* step in which adsorbed NH3 and adsorbed F react to give adsorbed NH2 and adsorbed HF on Co/Si-terminated CoSi2(110): harmonic transition-state theory on RPBE//rev-vdW-DF2 log10 of the forward reaction rate per site in s⁻¹ at unit coverages and 200 °C -1.8, log10 of the forward reaction rate per site in s⁻¹ at unit coverages and 300 °C 0.7, log10 of the forward reaction rate per site in s⁻¹ at unit coverages and 400 °C 2.5, log10 of the reverse rate constant in s⁻¹ at 300 °C, per site at unit coverages 7.7
* zincblende gallium(III) arsenide (space group F-43m, no. 216), interstitial Ti, charge +2, spin 1, about C3v symmetry, nucleus: Ti with 4 Ga at 2.66 to 2.71 Å and 6 As at 2.79 to 2.87 Å, part of the defect and with the most spin: HSE06 hybrid DFT spin density integrated over the atom's Voronoi cell 1.630 electrons, s contribution to the site's PAW-sphere spin magnetisation 0.012 electrons, p-projected spin magnetization within the atom's PAW sphere 0.014 electrons, integrated d spin density inside the atomic PAW sphere 1.400 electrons
* InGaZnO4 in the R3m structure with 11.1% V occupancy of the In positions (dopant density 1.4×10²¹ cm⁻³), Ga/Zn layer-ordered crystal, periodic neutral dopants on C_s sites, pristine r2SCAN cell, no SOC: r2SCAN meta-GGA (remark: not checked against measurements; another form is close in energy, and other methods may prefer it; the relaxation didn't fully converge) average energy above E_V of the second-lowest majority-spin V d-derived level in the CB 4.32 eV, onset of the second-lowest majority-spin V d-derived conduction-band level above the VBM 4.04 eV, second-lowest majority-spin V d CB-level top, E − E_VBM 4.50 eV, occupation of the second-lowest V-d state within the conduction band (majority-spin channel) 0.0 %, percentage of the second-lowest majority-spin V d level in the conduction band residing on the V atom 59 %
* solid Yb(C11H24N3)(C5H5)2 (C11H24N3 has SMILES CC(C)[N-]C(=NC(C)(C)C)NC(C)C), molecular crystal of Pbca symmetry, primitive cell containing 8 formula units: rev-vdW-DF2 mass density 1.604 g/cm3, length of the shortest crystallographic axis 10.816 angstrom, second-longest unit-cell edge 14.829 angstrom, lattice constant along the longest cell axis 25.900 angstrom
* gas-phase dissociative ionization e⁻ + LaCl2(OEt) → LaCl2⁺ + OEt + 2 e⁻: PBE0-D3(BJ)//ωB97X-D3(BJ) (remark: not checked against measurements; a structure keeps a stray imaginary mode) thermochemical reaction threshold ΔE(0 K) 10.70 eV
* wurtzite aluminum nitride (space group P6_3mc, no. 186), interstitial O, M_tot = 0 μ_B at q = 0, M_tot = 1 μ_B at q = -1: r2SCAN meta-GGA (remark: one charge is never the lowest (negative U); one vibration describes it poorly; from an extrapolated curve; such values missed their lab check) Huang–Rhys factor for lattice relaxation after the charge-state change 0 → -1, evaluated in charge state -1 79
* polar o-Hf0.5Zr0.5O2 with 12.5% of the cations replaced by Ti, (001)-oriented film at 0% epitaxial strain, biaxial, one Hf14Zr14Ti4O64 special quasirandom structure, uniform switching in which polar layers become spacers and vice versa: HSE06 on r2SCAN+rVV10 geometries computed bandgap energy (at the transition state) 4.77 eV
* monoclinic hafnium dioxide, vacancy–H defect pair (Va(Hf)–H(i)), M_tot = 1 μ_B at q = 0, M_tot = 0 μ_B at q = -1: HISS (remark: such values missed their lab check) photon energy of vertical emission on electron capture at charge 0, if radiative 2.62 eV, Franck-Condon photoionization energy for electron release from charge -1 5.98 eV
* wurtzite gallium(III) nitride (space group P6_3mc, no. 186), Mn–Si defect pair (Mn(Ga)–Si(Ga)), charge 0, spin 5/2, about Cs symmetry, nucleus: Si with 4 N at 1.74 to 1.79 Å, part of the defect, 3.18 Å from the atom with the most spin: PBEsol on HSE06 geometries (remark: the isotropic part lacks core polarization) ²⁹Si a_iso -3.50 MHz, ²⁹Si anisotropic HFCC A_aniso (A∥ = A_iso + 2A_aniso) -0.47 MHz
* OH-terminated SiO2(101) (α-cristobalite, single silanols, 4.9 OH nm⁻²), etch step (*O)SiF3 + HCl(g) + NH3(g) → *OH + NH3(g) + SiClF3(g) (HCl breaking the last Si-O back bond, with NH3 as the proton's relay; once the site has reacted with 2 HF), lateral cell size: 1.63 nm²: rev-vdW-DF2//r2SCAN+rVV10 (remark: not checked against measurements; a better way to the gas may need less) total desorption energy of the two gaseous products 1.08 eV
* a-In–Ga–Zn–O with cation ratio In:Ga:Zn = 3:1:1, In atom (bonded to 6 O; 2.70 Å from the defect) at interstitial H (charge +1; as a hydroxyl; nearest metals Zn at 2.4 Å, Zn at 2.4 Å, In at 2.7 Å, In at 2.9 Å and Ga at 3.0 Å): r2SCAN meta-GGA (remark: such values missed their lab check, which had only other elements; a learned potential made the glass) nuclear quadrupole interaction constant C_Q(¹¹⁵In) -169 MHz, quadrupolar asymmetry parameter η_Q 0.81
* amorphous oxide of In and Ga in the atomic ratio 2:1, O atom (neighbours In at 2.16 Å (which has 5 O), In at 2.21 Å (6 O), In at 2.22 Å (6 O), In at 2.31 Å (5 O)), sample 3, generated by quenching, no defect introduced: r2SCAN ΔSCF (remark: not checked against measurements; a learned potential made the glass) ΔE_B(O 1s) with respect to the pristine-film O average -0.08 eV
* reaction dmap* → CH3N(CH3)CH2C(CH3)O* + H* on Al-terminated NiAl(100), dmap: 1-dimethylamino-2-propoxide: RPBE//rev-vdW-DF2 (remark: not checked against measurements) reaction energy with each species adsorbed separately -0.16 eV
* a-In–Ga–Zn–O with cation ratio In:Ga:Zn = 3:2:1, H atom (neighbours Zn at 1.71 Å (which has 4 O), Zn at 1.76 Å (4 O); nearest O at 2.55 and 2.62 Å) at an O vacancy with one H 2.9 Å away (charge -1; as H on metal; the missing O was bonded to 1 In, 1 Ga and 2 Zn; the metals nearest to the vacant site are Ga at 1.7 Å, In at 1.9 Å, Zn at 2.2 Å, Zn at 2.3 Å and In at 3.6 Å): r2SCAN meta-GGA (remark: such values missed their lab check, which had only other elements; a learned potential made the glass; it may ionize in a larger cell; metals trap two of the electrons, and in HSE06 such forms are almost never as stable as charge +1) ²H quadrupolar coupling constant (C_Q) 0.061 MHz, quadrupolar asymmetry parameter η_Q 0.14
* As2Se3 (arsenic(III) selenide) (space group C2/m, no. 12), Rh dopant on an As site, Wyckoff letter i, multiplicity 4, bonded to 6 Se, mean bond length 2.68 Å: r2SCAN+rVV10 with HSE06 band edges (remark: a further charge may be stable; this method missed its lab check) only stable charge state 0.00 e
* gas-phase dissociative electron attachment e⁻ + Sc(NMe2)2(OH) → Sc(NMe2)2⁻ + OH: CCSD(T)//ωB97X-D3(BJ) (remark: not checked against measurements) thermochemical reaction threshold ΔE(0 K) 4.85 eV
* (Zn, Hf)-codoped w-Al0.75Sc0.25N with Zn on 8.33% and Hf on 8.33% of cation sites, zero external stress, single Al28Sc12Hf4Zn4N48 SQS cell, concerted ferroelectric switching via layered hexagonal geometry: DFT-LDA (remark: the same calculation in r2SCAN+rVV10 missed its lab check; real films switch at far lower fields) intrinsic coercive field from max. dE/dP along the path, forward switching 7.4 MV/cm, intrinsic coercive field from the maximum slope of the switching path, backward 7.0 MV/cm
* bare W(100) surface, one impact of a neutral 25 eV He atom, perpendicular impact, aimed 1.63 Å laterally from a surface W at the very top and 1.06 Å from a deeper W 1.5 Å beneath the top, 0 K slab, at the instant of greatest force on the projectile: r2SCAN+rVV10 on r2SCAN geometries (remark: not checked against measurements; one trajectory, not a mean) system potential energy measured from that of the unperturbed target and the free projectile 22.31 eV
* hydroxylated α-Al2O3(0001), with 15.3 bridging OH per nm², N atom (in C4H13AlNO; bonded to 3 C and Al) of the adsorbed product of the step O-AlH2(NEtMe2)* + H2O → O-AlH(OH)(NEtMe2)* + H2 (earlier: AlH3(NEtMe2) binds at O-H and loses H as H2), coverage 0.73 per nm²: r2SCAN+rVV10 (remark: the product may have lower forms) d_min(N–C) 1.48 angstrom, distance from N to its farthest bonded C neighbor 1.49 angstrom, interatomic distance between bonded N and Al atoms 2.20 angstrom, height h above the top non-H atom of the adsorbate-free slab 2.9 angstrom
* entrance-channel complex of the gas-phase PtCl2(CO)2 + CH3SH → Pt(CH3S)Cl(CO)2 + HCl protolysis, total electron spin 0: PBE0-D3(BJ)//ωB97X-D3(BJ) (remark: not checked against measurements) ΔH(298 K) relative to separated reactants -23.9 kJ/mol
* (111)-oriented aluminum with 4.8 × 10¹⁴ fluorine atoms/cm² added to its bare surface, recoil ejection of AlF from the surface, one run with AlF recoiling as a unit at an initial 9.877 eV along the outward normal, bound to the surface by 3 Al–F bonds, its Al starting 1.63 Å below the uppermost atom, 0.83 nm² supercell at 0 K: r2SCAN molecular dynamics instantaneous restoring force experienced by the AlF moiety at time 8.36 fs 6.42 eV/Å, instantaneous restoring force experienced by the AlF moiety at time 19.22 fs 6.10 eV/Å, instantaneous restoring force experienced by the AlF moiety at time 31.78 fs 4.23 eV/Å, instantaneous restoring force experienced by the AlF moiety at time 54.12 fs 0.15 eV/Å, instantaneous restoring force experienced by the AlF moiety at time 79.72 fs 0.26 eV/Å
* InGaZnO4 (space group P2/m), Os on Ga's site, Ga and Zn ordered in rows, charge 0, spin 3/2, about Cs symmetry, nucleus: In with 6 O at 2.14 to 2.24 Å, 3.63 Å from the atom with the most spin, mean of 2 alike: HSE06 hybrid DFT (remark: rough, as it's sensitive to the k-mesh; the isotropic part lacks core polarization) ¹¹⁵In isotropic hyperfine constant 15.3 MHz, anisotropic ¹¹⁵In hyperfine interaction constant b (A∥ = a + 2b) 0.97 MHz
* loss of one F atom from adsorbed BF2 to the Rh(100) surface, leaving BF* and F*: rev-vdW-DF2 (remark: not checked against measurements) reaction energy with each species adsorbed separately 0.13 eV
* the reaction CO* → C* + O* on Al-terminated D023-ZrAl3(110): harmonic transition-state theory on RPBE//rev-vdW-DF2 (remark: no saddle was found on the path) log10(k_f/s⁻¹) at 200 °C 5.1, log10(k_f/s⁻¹) at 300 °C 6.3, log10(k_f/s⁻¹) at 400 °C 7.2, log10 of the reverse rate constant in s⁻¹ at 300 °C, per site at unit coverages -2.4, log10 of the reactive sticking coefficient at 300 °C -4.0